First-principles data

Formula	System	Method	Remark	Result
Si(100)-(2×1) surface with every surface dimer terminated by one Br per atom	etch step (*Si)2SiBr2 + HBr(g) → (*Si)SiBr3 + *SiH (HBr breaking the Si-Si back bond; once the site has reacted with 1 Br2), A = 1.18 nm² per surface cell	rev-vdW-DF2//r2SCAN+rVV10	not checked against measurements; includes the strain of a crowded layer; one ligand starts as a bridge to another atom; other bonds change too	ΔE_rxn (separated reactants → product) -1.67 eV
near-interface oxygen vacancy in a-Al2O3/a-SiO2	2.6 Å into the amorphous Al2O3 from interface 1, total charge +1, reaction: H in the O vacancy → the vacancy + H on a nearby anion	HISS	one path at one site in one model; the products have a lower arrangement; not checked against measurements	reverse reaction barrier 0.65 eV; ΔE_rxn 3.22 eV
surface reaction NH3_ads → NH2_ads + H_ads on Ru(0001) with 9.8 × 10¹⁴ cm⁻² of preadsorbed NH	lateral cell area: 1.02 nm²	harmonic transition-state theory on RPBE//rev-vdW-DF2	the layer rearranges into a higher form than its reference, and a lower one may exist	log10 k_b (s⁻¹ per site, unit coverages) at 300 °C 8.0; log10 of the reactive sticking probability at 300 °C, assuming no blocking by the layer -15.5
TiN(111) with a complete O monolayer at the would-be N positions and 1/3 ML of H bound to O	C atom (in C4H12N, which has no bond to the surface; bonded to 3 H and C) of reacted BuNH2 (turned into C4H12N (with H from the slab, with no bond to the surface)), coverage = 1.08/nm2	r2SCAN+rVV10	an idealized termination; other products may be lower	C–H bond length 1.09 angstrom; r(C-C) 1.52 angstrom; z coordinate relative to the highest non-hydrogen atom of the slab without adsorbate 2.9 angstrom